{"compound": "MoSi2", "space_group": "#139", "system": "brittle cleavage along a (001) sheet of B solutes occupying Si lattice sites, C11b, B areal density 2.44 atoms/nm², i.e. 1 per 4 primitive cells of the cleavage plane, no net charge, cleavage between layers separated by 1.33 Å, symmetric Si termination", "method": "RPBE on rescaled r2SCAN geometries", "remark": "not checked against measurements; may be of another magnetic state", "change in the rigid work of separation per B atom (from the pure crystal's) [eV]": 0.08, "peak traction (in rigid separation, estimated at r2SCAN's peak opening) [GPa]": 32.5, "relative change in the peak traction (from the pure crystal's, estimated at r2SCAN's peak opening) [%]": 0.9}